- (0001)-oriented NiAs-type PtSn surface, Sn termination above Pt: r2SCAN work function 3.7 eV
- (010)-oriented CsUZrTe₅ surface (space group Pmma, orthorhombic), half a layer of Cs termination above 2 Te: r²SCAN+rVV10 γ_surf 0.2 J m-2
- dehydroxylated pyrophyllite (Al₂Si₄O₁₁), substitutional P on the Si site, 2i site at (0.23, 0.51, 0.7), under the growth conditions most favorable for the defect: r²SCAN+rVV10 with HSE06 band edges ΔHf (EF = E_VBM + Eg/2) 1.30 eV
- o-hafnium oxide (space group Pca2₁, orthorhombic), substitutional Si on the Hf site neighboring substitutional F on the O site: HSE06 (remark: some electrons of F_O–Si_Hf(-2) may be the host's own) complex binding energy for (F_O–Si_Hf)′′ from F_O× + Si_Hf′′ (positive = bound) 1.10 eV
- antifluorite potassium hexachloroplatinate, missing Cl atom: DD-RSH-CAM (+/0) defect level above the top of the valence band 1.93 eV, (+/0) defect level below the bottom of the conduction band 2.79 eV, (0/-) defect level above the top of the valence band 3.93 eV, (0/-) defect level below the bottom of the conduction band 0.79 eV
- ScPSe3S (space group P-1): r²SCAN+rVV10 formation energy per atom -0.9 eV/atom
- Bi2MnS4 (space group C2/m), neutral S vacancy, site 4i at 0.17 0 0.68, S-rich: r2SCAN ΔEf 2.0 eV
- Li2Mg2(SO4)3 (space group Pbcn), Zn on Li's site, in the growth that favours it most: r²SCAN with HSE06 band edges (remark: further charges may be stable) formation energy in the +1 charge state with the Fermi level at the valence band maximum -2.32 eV, formation energy in the 0 charge state with the Fermi level at the valence band maximum 2.94 eV, formation energy in the -1 charge state with the Fermi level at the valence band maximum 8.14 eV